First-principles data

Formula  Symmetry  System  Method  Remark  Result
MgFePd6  P4/mmm, tetragonal  (001) in-plane biaxial strain of -2%  MVS  -  density of states within about 0.2 eV of the Fermi energy 0.779 states/eV per atom; DOS spin polarization near E_F -28.05 %; largest on-site spin moment 3.469 μB
Pt2PdNi3  P2/m, monoclinic  -  OFR2  -  density of states within about 0.2 eV of the Fermi energy 1.337 states/eV per atom; DOS spin polarization near E_F -58.42 %; largest on-site spin moment 0.770 μB
InGeP  P6_3mc, hexagonal  (11-20) in-plane biaxial strain of -4.5%  r²SCAN  -  density of states within about 0.2 eV of the Fermi energy 0.314 states/eV per atom
TiCoNiCu  Pmmm  -  DFT-LDA  -  density of states within about 0.2 eV of the Fermi energy 0.239 states/eV per atom; mean carrier speed at the Fermi energy 3.015 10⁵ m/s
BaLiZnAl  R3m  on the lattice of BaCuZnAl  HSE  -  density of states within about 0.2 eV of the Fermi energy 0.395 states/eV per atom; mean carrier speed at the Fermi energy 5.367 10⁵ m/s
Au2CuSn4  C2/m, monoclinic  at 0.5 GPa  GAM  -  density of states within about 0.2 eV of the Fermi energy 0.339 states/eV per atom
AgCu2HfSe4  I-42m, tetragonal  -  GGA-PBEsol  -  density of states within about 0.2 eV of the Fermi energy 0.828 states/eV per atom
fluorite-type PtSn2  Fm-3m  +4.5% shear strain between [110] and [001]  GGA-PBEsol  -  density of states within about 0.2 eV of the Fermi energy 0.356 states/eV per atom; mean carrier speed at the Fermi energy 8.465 10⁵ m/s; E_strain 4.299 meV per atom; shear stress τ 1.309 GPa
NiZn3  I4/mmm  on the lattice of NiAu3  rMS-RPBEl  doubtful: the average over energy may be far from the value at the Fermi level itself, and can even change the other way  density of states within about 0.2 eV of the Fermi energy 0.407 states/eV per atom
Nb3Zn2  I4/mmm, tetragonal  -  DFT-LDA  -  density of states within about 0.2 eV of the Fermi energy 0.841 states/eV per atom
AmOBr  -  2D slab, biaxial in-plane strain ε = +0.75%  TM  doubtful  density of states within about 0.2 eV of the Fermi energy 1.364 states/eV per atom; DOS spin polarization near E_F 100 %
AuPd3  Cmmm  -  r²SCAN  -  density of states within about 0.2 eV of the Fermi energy 1.407 states/eV per atom; mean carrier speed at the Fermi energy 2.767 10⁵ m/s
Ta2ZnBr6  C2/m, monoclinic  in the Ta2CdBr6 lattice  rev-vdW-DF2  -  density of states within about 0.2 eV of the Fermi energy 0.390 states/eV per atom
Cu7Sn3  C2/m, monoclinic  in the Ni7Sn3 lattice  r²SCAN  -  density of states within about 0.2 eV of the Fermi energy 0.262 states/eV per atom
K2TiN2  P-3m1, trigonal  +2.4% biaxial strain in (0001), no Poisson relaxation  optB86b-vdW  -  density of states within about 0.2 eV of the Fermi energy 0.491 states/eV per atom
CuAlTe2  R3m  -  r²SCAN  -  density of states within about 0.2 eV of the Fermi energy 0.053 states/eV per atom
Y2AgZn4Ga3  P-4m2, tetragonal  -  GGA-PBEsol  -  density of states within about 0.2 eV of the Fermi energy 0.351 states/eV per atom; G_VRH 43.39 GPa; Hill Young's modulus E_H 112.2 GPa; elastic constant C11 139.3 GPa; elastic constant C12 54.39 GPa; elastic constant C13 71.27 GPa
W3CoNi4  P4/mmm  -  DFT-LDA  -  density of states within about 0.2 eV of the Fermi energy 1.109 states/eV per atom; DOS spin polarization near E_F -40.50 %; largest on-site spin moment 1.671 μB
MgYRh2Ge2  P-3m1  -  r2SCAN+SOC  -  density of states within about 0.2 eV of the Fermi energy 0.410 states/eV per atom
Cr3Pt2Pd5  P4/mmm, tetragonal  -  PBEsol+SOC  -  density of states within about 0.2 eV of the Fermi energy 1.061 states/eV per atom; largest on-site spin moment 0.538 μB; magnitude of the largest atomic orbital magnetic moment 0.007 μB
Co2C  Pnnm, orthorhombic  +1.6% strain along the [001] axis, no transverse cell relaxation  GGA-PBEsol  -  density of states within about 0.2 eV of the Fermi energy 0.956 states/eV per atom; E_strain 2.855 meV per atom; uniaxial tensile stress (negative in compression) 7.029 GPa
InBiS2  R-3m  +0.8% biaxial strain in the (0001) plane  optPBE-vdW  -  density of states within about 0.2 eV of the Fermi energy 0.155 states/eV per atom; mean carrier speed at the Fermi energy 10.38 10⁵ m/s; E_strain 0.970 meV per atom; average in-plane normal stress (+ tensile, − compressive) 0.807 GPa
VPb  P2_13, cubic  -  HSE  -  density of states within about 0.2 eV of the Fermi energy 0.465 states/eV per atom
Fe5Co4Ni  P4/m, tetragonal  +3% shear deformation between [100] and [001]  GGA-PBEsol  -  density of states within about 0.2 eV of the Fermi energy 0.981 states/eV per atom; DOS spin polarization near E_F -69.84 %; largest on-site spin moment 2.688 μB; E_strain 4.418 meV per atom; shear stress τ 4.279 GPa